We ran RPBE + dilute-defect thermodynamics on Ni5Al3 (space group Cmmm) (0.2 at.% excess Ni, with the a axis shorter than b) (remark: the same calculation in r2SCAN missed its lab check on diffusion in compounds; a lower path may exist) and found that its effective activation energy for diffusion along b via the Al antisite-vacancy pair at 300 °C (formation + migration) is 3.85 eV, its effective activation energy for divacancy-mediated diffusion along the b axis at 300 °C (formation + migration) is 3.33 eV and its effective activation energy for diffusion via Al interstitials along the b axis at 300 °C (formation + migration) is 5.20 eV. We ran PBEsol + dilute-defect thermodynamics on Ru2Al3 (space group I4/mmm) (0.2 at.% excess Al) (remark: the same calculation in r2SCAN missed its lab check on diffusion in compounds; uses lower magnetic states in which it wasn't relaxed) and found that its Q_eff ∥ c (300 °C, Al antisite-vacancy pair, formation + migration) is 3.67 eV. We ran r²SCAN + dilute-defect thermodynamics on Al5Mo (space group R-3c) (0.2 at.% excess Al) (remark: this method missed its lab check on diffusion in compounds; uses lower magnetic states in which it wasn't relaxed) and found that its Q_eff ∥ c (300 °C, Al antisite-vacancy pair, formation + migration) is 4.85 eV. When the Al-Ni compound Al3Ni (space group Pnma) (off-stoichiometric, +0.2 at.% Ni) is calculated with PBEsol + dilute-defect thermodynamics (remark: the same calculation in r2SCAN missed its lab check on diffusion in compounds; a lower path may exist), the effective activation energy for diffusion along b via the Al antisite-vacancy pair at 300 °C (formation + migration) is 6.62 eV and the effective activation energy for diffusion along b via the Ni antisite-vacancy pair at 300 °C (formation + migration) is 2.27 eV. When CuAl (space group C2/m) (0.2 at.% excess Al, cell with β = 125°) is calculated with RPBE + dilute-defect thermodynamics (remark: the same calculation in r2SCAN missed its lab check on diffusion in compounds; a lower path may exist), the total effective activation energy Q_a for diffusion parallel to the a axis by the Al antisite/vacancy defect pair at 300 °C, sum of formation and migration terms is 1.16 eV and the total effective activation energy Q_a for diffusion parallel to the a axis by the Cu antisite/vacancy defect pair at 300 °C, sum of formation and migration terms is 3.18 eV. We ran r²SCAN + dilute-defect thermodynamics on Ni2Al3 (space group P-3m1) (0.2 at.% excess Ni) (remark: this method missed its lab check on diffusion in compounds; a lower path may exist) and found that its Arrhenius activation energy of D_⊥c for the Al antisite-vacancy pair at 300 °C, including defect formation and migration is 5.10 eV, its Arrhenius activation energy of D_⊥c for the Ni antisite-vacancy pair at 300 °C, including defect formation and migration is 5.38 eV and its effective E_a of diffusion by the divacancy mechanism at 300 °C, basal plane, sum of formation and migration energies is 4.93 eV. We ran PBEsol + dilute-defect thermodynamics on the Hf-Al compound HfAl (space group Cmcm) (off-stoichiometric, +0.2 at.% Al) (remark: the same calculation in r2SCAN missed its lab check on diffusion in compounds; a lower path may exist) and found that its total effective activation energy Q_a for diffusion parallel to the a axis by the Al antisite/vacancy defect pair at 300 °C, sum of formation and migration terms is 3.79 eV and its Q_2V,eff (∥ a, 300 °C), E_f,2V + E_m,2V is 5.26 eV. When the Pt-Al compound Pt2Al3 (space group P-3m1) (off-stoichiometric, +0.2 at.% Al) is calculated with RPBE + dilute-defect thermodynamics (remark: the same calculation in r2SCAN missed its lab check on diffusion in compounds; a lower path may exist), the Arrhenius activation energy of D_⊥c for the Al antisite-vacancy pair at 300 °C, including defect formation and migration is 2.29 eV and the effective E_a of diffusion by the divacancy mechanism at 300 °C, basal plane, sum of formation and migration energies is 3.54 eV. When Re2Al (space group I4/mmm) (0.2 at.% excess Re) is calculated with RPBE + dilute-defect thermodynamics (remark: the same calculation in r2SCAN missed its lab check on diffusion in compounds; a lower path may exist), the Q_eff ∥ c (300 °C, Al antisite-vacancy pair, formation + migration) is 8.69 eV, the Q_2V,eff (∥ c, 300 °C), E_f,2V + E_m,2V is 8.74 eV, the Q_eff (Al interstitial, ∥ c, 300 °C), formation plus migration is 9.10 eV and the Q_eff (Re interstitial, ∥ c, 300 °C), formation plus migration is 8.00 eV. We ran PBEsol + dilute-defect thermodynamics on the Cu-Al compound Cu3Al (space group Pmmn) (Al content 0.2 at.% above stoichiometry, b axis longer than a) (remark: the same calculation in r2SCAN missed its lab check on diffusion in compounds; a lower path may exist) and found that its total effective activation energy Q_a for diffusion parallel to the a axis by the Al antisite/vacancy defect pair at 300 °C, sum of formation and migration terms is 1.73 eV and its Q_2V,eff (∥ a, 300 °C), E_f,2V + E_m,2V is 3.68 eV.